Simulation summary

Al5Mn (P-62m, hexagonal), (10-10) face, 4.0 Å thick layer | DFT-LDA | maximum site-projected spin moment: 2.087 Bohr magnetons
Ru2CoCuAl2 (P4/mmm), (110) surface, 8.2 Å film | SG4 | mean density of states in a window of roughly ±0.2 eV centred on EF: 1.050 states/eV per atom